Computed values

amorphous SiO$_{2}$ surface bearing 4.1 OH groups per nm², tricarbonyl(trimethylenemethane)ruthenium adsorbed on a full inhibitor layer of (dimethylamino)trimethylsilane (bound by SiMe3(NMe2) + H* → SiC3H9* + C2H7N; 2.8 per nm²), 1.45 nm² cell
functional: transition-state theory on HSE06-D3(BJ)//r2SCAN+rVV10
remark: not checked against measurements; one patch of a glass that a learned potential made; the slab has a lower form; with estimated vibrations
log10 of the rate coefficient for molecular desorption in s⁻¹ at 150 °C: 12.1

β-Si3N4(0001) with 6.0 OH and 6.0 NH per nm², dicarbonyl(cyclopentadienyl)(ethyl)ruthenium adsorbed, 1.50 nm² cell
functional: transition-state theory on rev-vdW-DF2//r2SCAN+rVV10
remark: not checked against measurements; the slab has a lower form
log10 of the rate coefficient for molecular desorption in s⁻¹ at 150 °C: 12.0

amorphous HfO$_{2}$ with 6.7 × 10¹⁴ F atoms/cm², inhibitor layer of aniline (bound by aniline → aniline*), 1.19 nm² cell, 0.8 molecules per nm²
functional: transition-state theory on optB88-vdW//r2SCAN+rVV10
remark: r2SCAN+rVV10 missed its lab check on layers' densities and losses; one patch of a glass that a learned potential made; the slab has a lower form
log10 of the rate coefficient for molecular desorption in s⁻¹ at 150 °C: 1.2
log10 of the rate coefficient for molecular desorption in s⁻¹ at 250 °C: 4.3
log10 of the rate coefficient for molecular desorption in s⁻¹ at 350 °C: 6.4
log10 of the rate coefficient for molecular desorption in s⁻¹ at 450 °C: 7.9

clean (110) facet of W, tetrakis(tert-butoxo)hafnium adsorbed on a full inhibitor layer of acetic acid (bound by AcOH → C2H3O2* + ½ H2; 7.4 per nm²), 1.48 nm² cell
functional: transition-state theory on optB88-vdW//r2SCAN+rVV10
remark: not checked against measurements; with estimated vibrations
log10 of the rate coefficient for molecular desorption in s⁻¹ at 150 °C: 10.0
log10 of the rate coefficient for molecular desorption in s⁻¹ at 250 °C: 12.1

clean TiN (100) facet, bis(tert-butylimido)bis(dimethylamido)molybdenum adsorbed on a full inhibitor layer of butanethiol (bound by BuSH → C4H9S* + ½ H2; 5.6 per nm²), less one molecule per cell,, 1.78 nm² cell
functional: transition-state theory on r2SCAN+rVV10
remark: not checked against measurements; its electronic state is in doubt; the reference layer relaxed to a lower form; with estimated vibrations
log10 of the rate coefficient for molecular desorption in s⁻¹ at 150 °C: 12.4

clean (0001) facet of Ru, tricarbonyl(1,3-cyclohexadiene)ruthenium adsorbed on a full inhibitor layer of acetic acid (bound by AcOH → C2H3O2* + ½ H2; 7.6 per nm²), less one molecule per cell,, 1.57 nm² cell
functional: transition-state theory on optB88-vdW//r2SCAN+rVV10
remark: not checked against measurements; with estimated vibrations
log10 of the rate coefficient for molecular desorption in s⁻¹ at 150 °C: 11.9

amorphous Al$_{2}$O$_{3}$ surface bearing 7.2 OH groups per nm², full inhibitor layer of pyridine (bound by pyridine → pyridine*), 1.11 nm² cell, 0.9 molecules per nm²
functional: transition-state theory on rev-vdW-DF2//r2SCAN+rVV10
remark: r2SCAN+rVV10 missed its lab check on layers' densities and losses; one more molecule would fit; one patch of a glass that a learned potential made; the slab has a lower form
log10 of the rate coefficient for molecular desorption in s⁻¹ at 150 °C: 2.7
log10 of the rate coefficient for molecular desorption in s⁻¹ at 250 °C: 5.4
log10 of the rate coefficient for molecular desorption in s⁻¹ at 350 °C: 7.3
log10 of the rate coefficient for molecular desorption in s⁻¹ at 450 °C: 8.6

bare Cu(111), tricarbonyl(2,3-dimethylbutadiene)ruthenium adsorbed on a full inhibitor layer of 3-hexyne (bound by hexyne → C6H9* + ½ H2; 2.7 per nm²), 1.48 nm² cell
functional: transition-state theory on optB88-vdW//r2SCAN+rVV10
remark: not checked against measurements; with estimated vibrations
log10 of the rate coefficient for molecular desorption in s⁻¹ at 150 °C: 10.6
log10 of the rate coefficient for molecular desorption in s⁻¹ at 250 °C: 12.1